Calculations on Ba_Rb (site 2 of 2) in rhombohedral Rb₄KH₅ [R3̄m] (1 in 12) with hybrid DFT (HSE06) (remark: doubtful) yield a net spin magnetic moment per cell of 0.500 μ_B and a largest atomic spin magnetic moment of 0.025 μ_B. With r2SCAN+D4, we obtain for a neutral Br vacancy (site 3 of 3) in Sr4BiBr5 [C2/m] (30-atom cell) a net spin magnetic moment per cell of 1 μ_B and a largest atomic spin magnetic moment of 0.058 μ_B.